Computed values

DFT-HSE06 run on GaCo₄Sc₅ in P4/mmm, (110) face, d_slab = 6.6 Å finished: density of states within about 0.2 eV of the Fermi energy = 0.376 states/eV per atom, spin polarization near the Fermi level = -8.51 %, largest local magnetic moment (spin contribution) = 1.750 μ_B
EV93 run on Cr4N in Fdd2, (010) surface, 4.6 Å film (remark: doubtful) finished: density of states within about 0.2 eV of the Fermi energy = 0.554 states/eV per atom, spin polarization near the Fermi level = -2.97 %, largest local magnetic moment (spin contribution) = 2.071 μ_B
DFT-r2SCAN run on Sc2Pd3Sn2 in R3m, (11-20) surface, 9.1 Å film finished: density of states within about 0.2 eV of the Fermi energy = 0.713 states/eV per atom
DFT-PBEsol run on MnGe₂ in I4/mcm finished: density of states within about 0.2 eV of the Fermi energy = 0.617 states/eV per atom, spin polarization near the Fermi level = 2.63 %, largest local magnetic moment (spin contribution) = 1.520 μ_B
DFT-HSE06 run on Mn3Fe4 in C2/m, (110) surface, 3.8 Å film finished: density of states within about 0.2 eV of the Fermi energy = 0.374 states/eV per atom, spin polarization near the Fermi level = -34.43 %, largest local magnetic moment (spin contribution) = 3.823 μ_B
BEEF-vdW run on CoFe₂B₂ in P4/mbm finished: density of states within about 0.2 eV of the Fermi energy = 0.854 states/eV per atom, spin polarization near the Fermi level = -28.70 %, largest local magnetic moment (spin contribution) = 1.753 μ_B
DFT-HSE06 run on AuRhMg₂ in P4/mmm, (110) face, d_slab = 6.9 Å finished: density of states within about 0.2 eV of the Fermi energy = 0.336 states/eV per atom
DFT-r2SCAN run on HfTi4N5 in Immm, (010) surface, 4.3 Å film finished: density of states within about 0.2 eV of the Fermi energy = 0.611 states/eV per atom
DFT-PBEsol run on Mo₄W₂Ta in Cm, (010) face, d_slab = 4.7 Å finished: density of states within about 0.2 eV of the Fermi energy = 1.247 states/eV per atom
DFT-r2SCAN run on Ti8ZnSb2 in C2/m, (110) surface, 7.8 Å film finished: density of states within about 0.2 eV of the Fermi energy = 1.243 states/eV per atom
DFT-r2SCAN run on Au2Ag2SnBi in I4mm, (100) surface, 8.3 Å film finished: density of states within about 0.2 eV of the Fermi energy = 0.394 states/eV per atom
DFT (LDA) run on YOs2Si2 in I4/mmm, (100) surface, 4.1 Å film finished: density of states within about 0.2 eV of the Fermi energy = 1.002 states/eV per atom